Simulation summary

Boltzmann equation in r2SCAN predicts that ordered Mg0.5Hg0.5Se0.5S0.5 (P3m1, #156) (temperature: 300) has a mean lattice thermal conductivity at 300 K by the Boltzmann equation in r2SCAN of 2.06 W/(m K), a lattice thermal conductivity in its worst direction at 300 K by the Boltzmann equation in r2SCAN of 1.00 W/(m K), a ratio of the best direction's lattice thermal conductivity to the worst's at 300 K by the Boltzmann equation in r2SCAN of 2.60, a mean width of the phonons, as a share of their frequency, at 300 K by the Boltzmann equation in r2SCAN of 6.58 % and a share of the lattice thermal conductivity that is tunnelling between modes at 300 K by the Boltzmann equation in r2SCAN of 5.42 %.
r2SCAN gives ThRu3B2 (P6/mmm) a density of 11.42 g/cm³, an energy above competing phases of 18 meV/atom, a cohesive energy of 6.75 eV/atom and a states at Fermi level of 0.64 per eV per atom.
r2SCAN predicts that Re2AlSi3 (P4mm, #99) has a magnetic moment of 0.00 μB per atom.
r2SCAN+rVV10 predicts that La2Ni2Si (Immm, #71) has a volume of 19.6 Å³ per atom.
r2SCAN predicts that the (110) surface of Tl2CdGeS4 (I-42m) (remark: may be polar) has a surface energy of 0.59 J/m².
PBEsol, with HSE06's band energies predicts that zinc-blende GaAs has an acoustic phonons' share of the electrons' resistance, to the nearest 5% of 15 %, a momentum relaxation time of electrons of 520 fs, an electron mobility from full matrix elements, along the best axis of 13000 cm²/(V s), a size of the Seebeck coefficient with 10¹⁸ electrons per cm³, by that model of 130 μV/K, an electrons' density-of-states mass on HSE06's bands of 0.06 mₑ and an acoustic phonons' share of the holes' resistance, to the nearest 5% of 25 %.
r2SCAN predicts that Ba3Ti2O7 (I4/mmm, #139) has a density of 6.01 g/cm³, an energy above competing phases of 8 meV/atom and a cohesive energy of 6.26 eV/atom.
r2SCAN gives Zr2CuGeSi3 (Cmcm, #63) a volume of 16.3 Å³ per atom.
r2SCAN gives chalcopyrite LiGaTe2 a magnetic moment of 0.00 μB per atom.
HSE06 predicts that Ag4Bi2O5 (Pnna, #52) has a magnetic moment of 0.00 μB per atom.
r2SCAN predicts that ordered Ga0.25Al0.75N (Cm, #8) has an electronic permittivity by r2SCAN of 4.47.
the bands' velocities (r2SCAN, with PBEsol's spin-orbit correction) gives Ta5W2 (R-3m, #166) a plasma energy in r2SCAN, with any correction for spin-orbit coupling of 6.15 eV.